First-principles data

* trigonal ordered K0.5Na0.5NbO2 (P-3m1), temperature: 300: Boltzmann equation in PET-MAD, on a structure that the potential relaxed and DFT didn't share of the lattice thermal conductivity that is tunnelling between modes at 300 K by the Boltzmann equation in a learned potential 0.60 %, share of the heat-carrying phonons' scattering that is by four-phonon collisions at 300 K by the Boltzmann equation in a learned potential 10.0 %, free path beyond which half of the heat is carried at 300 K by the Boltzmann equation in a learned potential 35.8 nm, lattice thermal conductivity along a at 300 K by the Boltzmann equation in a learned potential 33.70 W/(m K), lattice thermal conductivity along b at 300 K by the Boltzmann equation in a learned potential 33.70 W/(m K), lattice thermal conductivity along c at 300 K by the Boltzmann equation in a learned potential 6.78 W/(m K)
* tetragonal Pd2PtS3 (P-4m2), temperature: 300: Boltzmann equation in PET-MAD, on a structure that the potential relaxed and DFT didn't share of the lattice thermal conductivity that is tunnelling between modes at 300 K by the Boltzmann equation in a learned potential 0.54 %, share of the heat-carrying phonons' scattering that is by four-phonon collisions at 300 K by the Boltzmann equation in a learned potential 7.8 %, free path beyond which half of the heat is carried at 300 K by the Boltzmann equation in a learned potential 119.2 nm, lattice thermal conductivity along a at 300 K by the Boltzmann equation in a learned potential 36.64 W/(m K), lattice thermal conductivity along b at 300 K by the Boltzmann equation in a learned potential 36.64 W/(m K), lattice thermal conductivity along c at 300 K by the Boltzmann equation in a learned potential 18.61 W/(m K)
* tetragonal ZnSnN2 (P-4m2), temperature: 300, grain: 20: Boltzmann equation in PET-MAD, on a structure that the potential relaxed and DFT didn't share of the lattice thermal conductivity that is tunnelling between modes at 300 K by the Boltzmann equation in a learned potential 0.13 %, share of the heat-carrying phonons' scattering that is by four-phonon collisions at 300 K by the Boltzmann equation in a learned potential 5.2 %, free path beyond which half of the heat is carried at 300 K by the Boltzmann equation in a learned potential 163.1 nm, lattice thermal conductivity along a at 300 K by the Boltzmann equation in a learned potential 66.19 W/(m K), lattice thermal conductivity along b at 300 K by the Boltzmann equation in a learned potential 66.19 W/(m K), lattice thermal conductivity along c at 300 K by the Boltzmann equation in a learned potential 54.44 W/(m K)
* monoclinic ordered CsIn0.5Ga0.5Te2 (C2/c), temperature: 300: Boltzmann equation in PET-MAD, on a structure that the potential relaxed and DFT didn't share of the lattice thermal conductivity that is tunnelling between modes at 300 K by the Boltzmann equation in a learned potential 40.97 %, share of the heat-carrying phonons' scattering that is by four-phonon collisions at 300 K by the Boltzmann equation in a learned potential 12.5 %, free path beyond which half of the heat is carried at 300 K by the Boltzmann equation in a learned potential 15.7 nm, lattice thermal conductivity along a at 300 K by the Boltzmann equation in a learned potential 0.29 W/(m K), lattice thermal conductivity along b at 300 K by the Boltzmann equation in a learned potential 0.29 W/(m K), lattice thermal conductivity along c at 300 K by the Boltzmann equation in a learned potential 0.18 W/(m K)
* tetragonal ZnGeN2 (P-4m2), temperature: 300: Boltzmann equation in PET-MAD, on a structure that the potential relaxed and DFT didn't share of the lattice thermal conductivity that is tunnelling between modes at 300 K by the Boltzmann equation in a learned potential 0.00 %, share of the heat-carrying phonons' scattering that is by four-phonon collisions at 300 K by the Boltzmann equation in a learned potential 3.0 %, free path beyond which half of the heat is carried at 300 K by the Boltzmann equation in a learned potential 213.5 nm, lattice thermal conductivity along a at 300 K by the Boltzmann equation in a learned potential 75.82 W/(m K), lattice thermal conductivity along b at 300 K by the Boltzmann equation in a learned potential 75.82 W/(m K), lattice thermal conductivity along c at 300 K by the Boltzmann equation in a learned potential 63.90 W/(m K)
* orthorhombic KCuO2 (Cmcm), temperature: 300, grain: 50: Boltzmann equation in PET-MAD, on a structure that the potential relaxed and DFT didn't share of the lattice thermal conductivity that is tunnelling between modes at 300 K by the Boltzmann equation in a learned potential 6.98 %, share of the heat-carrying phonons' scattering that is by four-phonon collisions at 300 K by the Boltzmann equation in a learned potential 22.0 %, free path beyond which half of the heat is carried at 300 K by the Boltzmann equation in a learned potential 4.8 nm, lattice thermal conductivity along a at 300 K by the Boltzmann equation in a learned potential 1.01 W/(m K), lattice thermal conductivity along b at 300 K by the Boltzmann equation in a learned potential 1.44 W/(m K), lattice thermal conductivity along c at 300 K by the Boltzmann equation in a learned potential 8.87 W/(m K)
* orthorhombic ZnTeO4 (Cmmm), temperature: 300: Boltzmann equation in PET-MAD, on a structure that the potential relaxed and DFT didn't share of the lattice thermal conductivity that is tunnelling between modes at 300 K by the Boltzmann equation in a learned potential 1.81 %, share of the heat-carrying phonons' scattering that is by four-phonon collisions at 300 K by the Boltzmann equation in a learned potential 14.2 %, free path beyond which half of the heat is carried at 300 K by the Boltzmann equation in a learned potential 58.7 nm, lattice thermal conductivity along a at 300 K by the Boltzmann equation in a learned potential 16.54 W/(m K), lattice thermal conductivity along b at 300 K by the Boltzmann equation in a learned potential 5.26 W/(m K), lattice thermal conductivity along c at 300 K by the Boltzmann equation in a learned potential 26.46 W/(m K)
* YOF (I-4), temperature: 300: Boltzmann equation in PET-MAD, on a structure that the potential relaxed and DFT didn't share of the lattice thermal conductivity that is tunnelling between modes at 300 K by the Boltzmann equation in a learned potential 59.35 %, share of the heat-carrying phonons' scattering that is by four-phonon collisions at 300 K by the Boltzmann equation in a learned potential 13.7 %, free path beyond which half of the heat is carried at 300 K by the Boltzmann equation in a learned potential 13.0 nm, lattice thermal conductivity along a at 300 K by the Boltzmann equation in a learned potential 1.77 W/(m K), lattice thermal conductivity along b at 300 K by the Boltzmann equation in a learned potential 1.77 W/(m K), lattice thermal conductivity along c at 300 K by the Boltzmann equation in a learned potential 1.29 W/(m K)